{"formula": "the gas-phase ligand exchange Co(acac)2 + Si2H6 → CoH(acac) + CH3C(O)CHC(CH3)OSiH2SiH3", "case": "acac: acetylacetonate", "xc": "transition-state theory with Eckart tunneling on ωB97M-V//ωB97X-D3(BJ)", "remark": "not checked against measurements", "base-10 logarithm of the limiting high-pressure rate constant k_∞ in cm³ molecule⁻¹ s⁻¹ at 100 °C": -28.8, "base-10 logarithm of the limiting high-pressure rate constant k_∞ in cm³ molecule⁻¹ s⁻¹ at 200 °C": -24.2, "base-10 logarithm of the limiting high-pressure rate constant k_∞ in cm³ molecule⁻¹ s⁻¹ at 300 °C": -21.9, "base-10 logarithm of the limiting high-pressure rate constant k_∞ in cm³ molecule⁻¹ s⁻¹ at 400 °C": -20.7}
{"formula": "vapor-phase conversion of RhCl3 into Rh(C2H5)Cl3I via CH3CH2I oxidative addition", "xc": "transition-state theory with Eckart tunneling on r2SCAN-D4//ωB97X-D3(BJ)", "remark": "the same calculation in ωB97M-V missed its lab check on rates; a ground state's spin is unsure; needs a change of spin, so may be far slower; another path, which needs no crossing of spins, may set the rate; may be far slower at low pressure; backside and radical paths weren't searched", "log10(k_∞/cm³ molecule⁻¹ s⁻¹) at 100 °C on the triplet surface": -11.1, "log10(k_∞/cm³ molecule⁻¹ s⁻¹) at 200 °C on the triplet surface": -11.7, "log10(k_∞/cm³ molecule⁻¹ s⁻¹) at 300 °C on the triplet surface": -12.1, "log10(k_∞/cm³ molecule⁻¹ s⁻¹) at 400 °C on the triplet surface": -12.4}
{"formula": "gas-phase ligand exchange via proton transfer ReF6 + CH3CH(CH3)OH → Re(CH3CH(CH3)O)F5 + HF", "xc": "transition-state theory with Eckart tunneling on r2SCAN-D4//ωB97X-D3(BJ)", "remark": "the same calculation in ωB97M-V missed its lab check on rates; strong spin-orbit coupling is left out", "base-10 logarithm of the limiting high-pressure rate constant k_∞ in cm³ molecule⁻¹ s⁻¹ at 100 °C": -18.5, "base-10 logarithm of the limiting high-pressure rate constant k_∞ in cm³ molecule⁻¹ s⁻¹ at 200 °C": -17.9, "base-10 logarithm of the limiting high-pressure rate constant k_∞ in cm³ molecule⁻¹ s⁻¹ at 300 °C": -17.5, "base-10 logarithm of the limiting high-pressure rate constant k_∞ in cm³ molecule⁻¹ s⁻¹ at 400 °C": -17.2}
{"formula": "vapor-phase ligand redistribution NbBr5 + Al(N(CH3)2)3 → Nb(N(CH3)2)Br4 + Al(N(CH3)2)2Br", "xc": "transition-state theory with Eckart tunneling on ωB97M-V//ωB97X-D3(BJ)", "remark": "not checked against measurements; in ωB97M-V at 300 °C it's limited by collisions, so only an upper bound; overstated, as the saddle lies below the reactants", "base-10 logarithm of the limiting high-pressure rate constant k_∞ in cm³ molecule⁻¹ s⁻¹ at 100 °C": -9.7, "base-10 logarithm of the limiting high-pressure rate constant k_∞ in cm³ molecule⁻¹ s⁻¹ at 200 °C": -9.6, "base-10 logarithm of the limiting high-pressure rate constant k_∞ in cm³ molecule⁻¹ s⁻¹ at 300 °C": -9.6, "base-10 logarithm of the limiting high-pressure rate constant k_∞ in cm³ molecule⁻¹ s⁻¹ at 400 °C": -9.7}